Computed values

[r2SCAN meta-GGA] ordered Cd0.5Hg0.5Se [P4/mmm, tetragonal]: density = 8.345 g/cm³, mean distance to the nearest neighbour = 2.858 Å, lattice constant a = 4.049 Å, lattice constant c = 5.715 Å, mean distance from the Se site to its 6 nearest neighbours = 2.861 Å
[r2SCAN meta-GGA] BiPZn [P3m1, trigonal]: density = 7.900 g/cm³, mean distance to the nearest neighbour = 2.603 Å, lattice constant a = 3.845 Å, lattice constant c = 5.012 Å, mean distance from the Bi site to its 6 nearest neighbours = 2.990 Å